In-Ga-Zn oxide (amorphous, 2:1:3 metal atomic ratio), O atom (neighbours Ga at 1.87 Å (which has 5 O), Zn at 1.97 Å (4 O), In at 2.18 Å (6 O), In at 2.49 Å (6 O)), defect-free, melt-quenched sample 6, broadened by 1 eV, energy scale aligned to the experimental peak of ZnO by LAK with a full core hole on r2SCAN geometries (remark: such values missed their lab check; a learned potential made the glass) => onset of the O K-edge absorption (where the cross-section reaches 0.25 Mb) 531.60 eV, centroid of the O K-edge absorption (over 528 to 548 eV) 539.09 eV, peak energy of the O K-edge absorption (1st of 5 peaks) 534.6 eV, peak energy of the O K-edge absorption (2nd of 5 peaks) 537.4 eV, peak energy of the O K-edge absorption (3rd of 5 peaks) 540.6 eV, peak energy of the O K-edge absorption (4th of 5 peaks) 543.8 eV
compacted SiO2 glass, reaction Si-O + H2 → Si-H + H-O of one molecule with one Si-O bond, one site chosen for a low-lying TS, d(Si–O) = 1.65 Å, ∠Si–O–Si = 124°, 4 O on the attacked Si, 2 Si on the leaving O by r2SCAN+rVV10 (remark: this method missed its lab check on reaction energies; the glass is a bond-switching model) => free energy of reaction (each gas at 1 bar, 25 °C) 0.86 eV, free energy of reaction (each gas at 1 bar, 400 °C) 1.34 eV, free energy of reaction (each gas at 1 bar, 900 °C) 1.99 eV
a single Ni adatom on Ru(10-10) by RPBE (remark: the same calculation in r2SCAN+rVV10 missed its lab check on barriers; the program warned about an electronic state; the slab's magnetism may be an artefact) => hopping diffusion barrier in the easiest direction 0.330 eV, hopping diffusion barrier in the second easiest direction 0.911 eV
cubic germanium (Ge) (space group #227), Ti on Ge's site at the 90° Shockley partial, Burgers vector 1/6⟨112⟩, line along ⟨110⟩, glide plane (111), core structure: glide set, with the single-period reconstruction, one defect per 16.1 Å of line by r2SCAN (remark: this method missed its lab check in Si; the clean core has a lower form, which was corrected for) => binding energy to the dislocation (positive if they attract, Fermi level at mid-gap, charge 0 at the core and -1 in the bulk) 1.37 eV, binding energy to the dislocation (positive if they attract, charge 0) 1.18 eV, binding energy to the dislocation (positive if they attract, charge -1) 1.38 eV
clean Mo(110), C atom (bonded to H, 2 C and Ni, and to Mo of the surface; one of 2 alike) of intact adsorbed NiCp2, adsorbed at a surface density of 0.89 × 10¹⁴ per cm² by r2SCAN+rVV10 (remark: partly dissociated, with a bond stretched by over 18%; at best metastable, as a reacted form is lower) => bond length C-H 1.10 Å, shortest bond length C-C 1.49 Å, longest bond length C-C 1.51 Å, bond length C-Ni 2.11 Å, bond length C-Mo (to the surface) 2.27 Å, height above the adsorbate-free surface's top heavy atom 2.2 Å
cubic trinickel silicide (Ni3Si) (space group #221), I trapped at a vacancy of Si, I at a site neighboring 12 Ni by r2SCAN (remark: rough, from a coarse k-mesh) => relaxation volume 10.9 Å³
bare CoSi2(111), ending in a Si-Co-Si trilayer, ordered monolayer of the carboxylic acid C7H6O2 (R-COOH → RCOO* + ½ H2, R = phenyl), 4.1 molecules/nm², 2 per cell by rev-vdW-DF2 (remark: this kind of calculation missed its lab check; such tilts were far too large) => mean tilt of the tails from the surface normal 6 degrees
wurtzite GaN (space group P63mc), As on N's site next to Mn on Ga's site, in its lowest form at each charge by r2SCAN (remark: not checked against measurements) => relaxation volume (charge -1, Fermi level at the valence band top) 19.9 Å³, relaxation volume (charge -1, Fermi level at the conduction band bottom) 14.2 Å³, slope of the formation energy with tensile biaxial strain in the (001) plane (charge -1, Fermi level at the valence band top) -376 meV/%, slope of the formation energy with tensile strain under uniaxial stress along [100] (charge -1, Fermi level at the valence band top) -127 meV/%
amorphous SiOₓ (x = 1.75) containing one interstitial Ga atom, for q = 0, averaged over cells with only the lowest-energy site of each counted by HSE06 on r2SCAN geometries (remark: not checked against measurements; the glass is a bond-switching model) => solution energy (against a free Ga atom) -0.33 eV
the reaction CHCHCHCHCCH* → CHCCHCHCHC* + H* on N/Ti-terminated TiN(100) by harmonic transition-state theory on r2SCAN+rVV10//rev-vdW-DF2 (remark: the same calculation in rev-vdW-DF2 missed its lab check on barriers) => log10 of the forward rate constant in s⁻¹ (200 °C) 0.7, log10 of the forward rate constant in s⁻¹ (300 °C) 2.8, log10 of the forward rate constant in s⁻¹ (400 °C) 4.3, log10 of the backward rate constant in s⁻¹ (300 °C, per site at unit coverages) 9.5
In-Ga-Zn oxide (amorphous, 3:1:1 metal atomic ratio), H atom (neighbours Ga at 1.58 Å (which has 4 O); nearest O at 2.53 and 2.60 Å; H at 1.77 Å) at an O vacancy holding two H (charge +2; as one H on metal and a hydroxyl; the missing O was bonded to 1 In and 2 Ga; nearest metals Ga at 1.9 Å, Ga at 2.2 Å, In at 2.8 Å, In at 3.4 Å and In at 3.5 Å) by LAK on r2SCAN geometries (remark: such values missed their lab check, which had only other elements; a learned potential made the glass) => quadrupole coupling C_Q of ²H 0.075 MHz, field-gradient asymmetry η 0.05
bare InP(110), O atom (bonded to H and C; donating an H bond to O) of intact adsorbed hexafluoroacetylacetone (enol), coverage 0.68 per nm² by r2SCAN ΔSCF on r2SCAN+rVV10 geometries (remark: its lab check passed, but had no case like this) => core-level O 1s binding energy (from the vacuum level of the adsorbate-free surface, calibrated to one measured line) 537.22 eV